First-principles data

formula; space group; theory; remark; formation energy per atom [eV/atom]
chalcopyrite zinc tin nitride; -; PBEsol; -; -0.07
TaMo5Rh2; No. 115; OFR2; doubtful: it includes the strain energy of another functional's geometry; -0.06
Na2LiSb; No. 194; HSE06; -; -0.59
Zr6Al2P; No. 189; PET-MAD-S 1.6 (machine-learned potential); -; -0.66
TaTiPd4Zn2; No. 65; PBEsol; doubtful: it relaxed to a cell whose proportions differ from the given one's by over 8%; -0.49
Pb7Sn3; No. 12; r2SCAN; -; 0.07
LiAlSe2O8; C2/m; MS-PBEl; -; -1.29
Ga3P2Sb; P-4m2; PET-MAD-S 1.6+D3(BJ) (machine-learned potential); -; -0.36
Mo2In3Sb; No. 42; r2SCAN; -; 0.11
BeZn5SSe5; Pm; LDA; doubtful: it includes the strain energy of another functional's geometry; -0.70
TaZrCN; R3m; r2SCAN; -; -1.27
ZnHg2SeTe2; No. 156; PET-OMat-S (machine-learned potential); -; -0.26
ordered Cd0.5Zn0.5Te; No. 156; HSE06; doubtful: it includes the strain energy of another functional's geometry; -0.30
TaPt; Pmma; SG4; -; -0.64
Sc2Rh4CuPtB2; No. 139; r2SCAN; -; -0.72
ordered AgGa1.5Al1.5; No. 155; r2SCAN+SOC; -; 0.12